First-principles data

Calculations on a N_O-Sr_La pair in rhombohedral perovskite AlLaO3 with HSE06 (remark: N_O–Sr_La(+6) may not be converged) yield a total magnetic moment in charge state +6 of 0 μ_B. With HSE06+SOC, we obtain for p-type carriers in C11H9CuIN3O (space group P-1) (remark: The holes are so heavy that they may hop rather than move in bands, which the calculation assumes) a S at carrier concentration 1e+21 cm⁻³ and T = 900 K of 221 μV K⁻¹. With r2SCAN+U, we obtain for rock salt EuTe a Weiss temperature θW of -12 K. Measurements on EuTe (Fm-3m) find a Curie-Weiss temperature of -4 K (rock salt). Calculations on AuLa3O (space group Pnma) with r2SCAN+rVV10 yield a principal component of the electric field gradient at the gold site of 18.9 ×10²¹ V/m², an EFG asymmetry (Au) of 0.63, a modulus of the gold nuclear quadrupole coupling e²Qq/h of 249 MHz and a highest zero-field quadrupole resonance frequency of the Au nuclei of 133 MHz.